Computed values

DFT-LDA run on ordered Sc₀.₄In₀.₂Al₀.₄N (Imm2), neutral point defect V_{Sc} (site 2 of 2), simulation box of 50 atoms finished: calculated widest gap near the Fermi level = 1.580 eV, calculated gap between filled and empty levels = 0.000 eV
BLYP run on CoTi₃Zr₃SeS (P6̄) finished: calculated band gap = 0.0 eV